DFT results

[rev-vdW-DF2] GeSnSeTe [P-6m2, no. 187]: V/N = 34 Å³ per atom